Computed values

Task: estimate the HSE06 result for a native Rh interstitial in ScRhF6 [#148].
Answer: (3+/2+) thermodynamic transition level above the valence band edge 0.14 eV, (3+/2+) thermodynamic transition level below the conduction band edge 4.18 eV, (2+/+) thermodynamic transition level above the valence band edge 1.50 eV, (2+/+) thermodynamic transition level below the conduction band edge 2.83 eV, (+/0) thermodynamic transition level above the valence band edge 3.02 eV and (+/0) thermodynamic transition level below the conduction band edge 1.30 eV

Task: estimate the r2SCAN+rVV10 with HSE06 band edges result for vanadium at the Ni position in O1-nickel dioxide [#164] (remark: further charges may be stable).
Answer: (+/0) thermodynamic transition level above the valence band edge 1.63 eV and (+/0) thermodynamic transition level below the conduction band edge 0.85 eV

Task: estimate the r²SCAN result for Mg on Al's site next to interstitial H in alpha-Al2O3 [R-3c].
Answer: (2+/0) thermodynamic transition level above the valence band edge -0.24 eV and (0/2-) thermodynamic transition level above the valence band edge 5.18 eV

Q: What does HSE06 give for I on Se's site in Bi4(P2Se6)3 [P-1] (site 2i at 0.39 0.83 0.93)?
A: The (+/-) thermodynamic transition level above the valence band edge is 1.45 eV and the (+/-) thermodynamic transition level below the conduction band edge is 0.59 eV.

Q: What does r2SCAN+rVV10 with HSE06 band edges give for Fe at the Ca position in anti-K2NiF4-type Ca4Sb2O (4c (0, 0.5, 0))?
A: The (0/-) thermodynamic transition level above the valence band edge is 1.23 eV and the (0/-) thermodynamic transition level below the conduction band edge is 0.31 eV.

Q: What does r2SCAN with HSE06 band edges give for a S vacancy in Y2OS2 [#14] (reduced coordinates (0.42, 0.22, 0.47), position 4e) (remark: further charges may be stable)?
A: The (2+/+) thermodynamic transition level above the valence band edge is 2.16 eV, the (2+/+) thermodynamic transition level below the conduction band edge is 1.42 eV, the (+/0) thermodynamic transition level above the valence band edge is 2.80 eV and the (+/0) thermodynamic transition level below the conduction band edge is 0.78 eV.

Q: What does r2SCAN with HSE06 band edges give for Pd on Ti's site in rutile TiO2 [P42/mnm] (remark: further charges may be stable)?
A: The (0/-) thermodynamic transition level above the valence band edge is 2.00 eV, the (0/-) thermodynamic transition level below the conduction band edge is 1.38 eV, the (-/2-) thermodynamic transition level above the valence band edge is 2.19 eV, the (-/2-) thermodynamic transition level below the conduction band edge is 1.19 eV, the (2-/3-) thermodynamic transition level above the valence band edge is 2.84 eV and the (2-/3-) thermodynamic transition level below the conduction band edge is 0.54 eV.

Task: estimate the r²SCAN result for the complex formed by a Mo vacancy and H at an interstitial site in 2H-molybdenum disulphide.
Answer: (0/-) thermodynamic transition level above the valence band edge 0.11 eV and (-/2-) thermodynamic transition level above the valence band edge 0.60 eV

Task: estimate the r2SCAN with HSE06 band edges result for Cl at the O position in Y3BiO7 [#2] (2i site at (0.07, 0.65, 0.62)) (remark: further charges may be stable).
Answer: (+/-) thermodynamic transition level above the valence band edge 1.84 eV and (+/-) thermodynamic transition level below the conduction band edge 1.21 eV

Task: estimate the HSE06 result for Bi vacancy in BiInTe2 [R3m] (remark: further charges may be stable; The perfect crystal gains by a distortion that a defect or a carrier set off in another calculation, so it is probably unstable at 0 K, and these numbers are for the undistorted form).
Answer: (0/-) thermodynamic transition level above the valence band edge 0.00 eV, (0/-) thermodynamic transition level below the conduction band edge 0.15 eV, (-/2-) thermodynamic transition level above the valence band edge 0.00 eV, (-/2-) thermodynamic transition level below the conduction band edge 0.15 eV, (2-/3-) thermodynamic transition level above the valence band edge 0.00 eV and (2-/3-) thermodynamic transition level below the conduction band edge 0.15 eV

Task: estimate the HSE06 result for a N vacancy in spinel tin nitride [#227].
Answer: (3+/2+) thermodynamic transition level above the valence band edge 0.63 eV, (3+/2+) thermodynamic transition level below the conduction band edge 1.00 eV, (2+/+) thermodynamic transition level above the valence band edge 0.68 eV, (2+/+) thermodynamic transition level below the conduction band edge 0.96 eV, (+/0) thermodynamic transition level above the valence band edge 1.64 eV and (+/0) thermodynamic transition level below the conduction band edge 0.00 eV

Q: What does HSE06 give for O vacancy in CaMg3(CO3)4 [R32] (site 18f at 0.01 0.21 0.18)?
A: The (2+/0) thermodynamic transition level above the valence band edge is 2.71 eV, the (2+/0) thermodynamic transition level below the conduction band edge is 4.33 eV, the (0/-) thermodynamic transition level above the valence band edge is 5.95 eV, the (0/-) thermodynamic transition level below the conduction band edge is 1.08 eV, the (-/2-) thermodynamic transition level above the valence band edge is 6.69 eV and the (-/2-) thermodynamic transition level below the conduction band edge is 0.35 eV.

Task: estimate the r2SCAN with HSE06 band edges result for Zr at the La position in low-temperature La2WO6 (site 4a: 0.07 0.08 0.92) (remark: further charges may be stable).
Answer: (2+/+) thermodynamic transition level above the valence band edge 1.05 eV, (2+/+) thermodynamic transition level below the conduction band edge 3.69 eV, (+/0) thermodynamic transition level above the valence band edge 3.75 eV and (+/0) thermodynamic transition level below the conduction band edge 1.00 eV

Task: estimate the r2SCAN with HSE06 band edges result for Al on Mg's site in MgZnO2 [Pmc21].
Answer: (+/0) thermodynamic transition level above the valence band edge 3.77 eV and (+/0) thermodynamic transition level below the conduction band edge 0.08 eV

Q: What does r2SCAN with HSE06 band edges give for interstitial Mg in Bi2MgO6 [P42/mnm] (remark: further charges may be stable)?
A: The (2+/+) thermodynamic transition level above the valence band edge is 0.99 eV, the (2+/+) thermodynamic transition level below the conduction band edge is 0.05 eV, the (+/0) thermodynamic transition level above the valence band edge is 1.02 eV and the (+/0) thermodynamic transition level below the conduction band edge is 0.01 eV.

Task: estimate the r2SCAN with HSE06 band edges result for Sb vacancy in IrSbP [P21/c].
Answer: (+/0) thermodynamic transition level above the valence band edge 0.24 eV, (+/0) thermodynamic transition level below the conduction band edge 1.22 eV, (0/-) thermodynamic transition level above the valence band edge 0.76 eV, (0/-) thermodynamic transition level below the conduction band edge 0.70 eV, (-/2-) thermodynamic transition level above the valence band edge 0.99 eV and (-/2-) thermodynamic transition level below the conduction band edge 0.47 eV

Q: What does r2SCAN with HSE06 band edges give for N on S's site in NaErS2 [R-3m] (remark: 4f levels left out)?
A: The (0/-) thermodynamic transition level above the valence band edge is 0.86 eV and the (0/-) thermodynamic transition level below the conduction band edge is 2.39 eV.

Task: estimate the r2SCAN+rVV10 with HSE06 band edges result for interstitial H in CaGa2Se4 [I422].
Answer: (+/-) thermodynamic transition level above the valence band edge 1.70 eV and (+/-) thermodynamic transition level below the conduction band edge 0.92 eV

Task: estimate the HSE06 result for Ca on Zr's site next to Si on Zr's site in monoclinic ZrO2 [P21/c] (remark: the host may rearrange around Ca_Zr–Si_Zr(0)).
Answer: (0/2-) thermodynamic transition level above the valence band edge 1.56 eV and (0/2-) thermodynamic transition level below the conduction band edge 3.65 eV

Task: estimate the r2SCAN+rVV10 with HSE06 band edges result for Sn at the In position in AgIn5Se8 [#111] (on the 4m position with fractional coordinates 0, 0.5, 0.25).
Answer: (+/0) thermodynamic transition level above the valence band edge 1.14 eV and (+/0) thermodynamic transition level below the conduction band edge 0.04 eV

Task: estimate the r2SCAN+rVV10 with HSE06 band edges result for Cu on Mg's site in Cu2MgSnTe4 [I-42m].
Answer: (0/-) thermodynamic transition level above the valence band edge 0.12 eV and (0/-) thermodynamic transition level below the conduction band edge 0.82 eV

Task: estimate the PBE0 result for the complex formed by F at the O position and a Ge vacancy in rutile germania [#136] (remark: F_O–v_Ge(+1) can rearrange into a lower defect; the host may rearrange around F_O–v_Ge(+1); the host may rearrange around F_O–v_Ge(0); F_O–v_Ge can rearrange into a lower defect).
Answer: (+/0) thermodynamic transition level above the valence band edge 1.60 eV

Task: estimate the HSE06 result for interstitial In in BiIn3Te6 [P21/m].
Answer: (+/0) thermodynamic transition level above the valence band edge 0.24 eV and (+/0) thermodynamic transition level below the conduction band edge 0.00 eV

Task: estimate the DD-RSH-CAM result for La on Si's site in Si2ON2 [Cmc21].
Answer: (0/-) thermodynamic transition level above the valence band edge 3.17 eV and (0/-) thermodynamic transition level below the conduction band edge 4.96 eV

Q: What does HSE06 give for O vacancy in Sn3O4 [P42/mbc] (site 8g at 0.33 0.83 0.25)?
A: The (-/2-) thermodynamic transition level above the valence band edge is 2.25 eV and the (-/2-) thermodynamic transition level below the conduction band edge is 0.11 eV.

Task: estimate the DD-RSH-CAM result for H at an interstitial site in HgCdS2 [#33].
Answer: (+/0) thermodynamic transition level above the valence band edge 1.69 eV and (+/0) thermodynamic transition level below the conduction band edge 0.00 eV

Q: What does HSE06 give for the complex formed by Mg at the Si position and F at an interstitial site in quartz (silica) [#154] (remark: Mg_Si–F_i(+1) can rearrange into a lower defect; the host may rearrange around Mg_Si–F_i(+1); Mg_Si–F_i(0) can rearrange into a lower defect; Mg_Si–F_i can rearrange into a lower defect)?
A: The (+/0) thermodynamic transition level above the valence band edge is 1.33 eV and the (+/0) thermodynamic transition level below the conduction band edge is 6.46 eV.

Q: What does r²SCAN give for the complex formed by P at the Ge position and Sb at the Si position in zinc-blende SiGe (long-range-ordered alloy) (remark: P_Ge–Sb_Si(+2) can rearrange into a lower defect)?
A: The (2+/+) thermodynamic transition level above the valence band edge is 0.31 eV.

Task: estimate the HSE06 result for H at an interstitial site in Cu2BeSnSe4 [#82].
Answer: (+/-) thermodynamic transition level above the valence band edge 0.97 eV and (+/-) thermodynamic transition level below the conduction band edge 0.23 eV

Q: What does DD-RSH-CAM give for P vacancy in Mg2Si2AsP3 [C2] (site 4c at 0.25 0.26 0.71)?
A: The (0/-) thermodynamic transition level above the valence band edge is 1.45 eV and the (0/-) thermodynamic transition level below the conduction band edge is 0.64 eV.

Task: estimate the DD-RSH-CAM result for Cl on O's site in PdSeO3 [P21/m] (site 4f at 0.3 0.54 0.29) (remark: further charges may be stable).
Answer: (+/0) thermodynamic transition level above the valence band edge 2.20 eV and (+/0) thermodynamic transition level below the conduction band edge 2.29 eV

Task: estimate the r2SCAN+rVV10 with HSE06 band edges result for an As vacancy in BiAsSe3 [#11] (remark: By its imaginary polar vibration the perfect crystal would distort at 0 K, and these numbers are for the undistorted form).
Answer: (+/3-) thermodynamic transition level above the valence band edge 0.24 eV and (+/3-) thermodynamic transition level below the conduction band edge 0.50 eV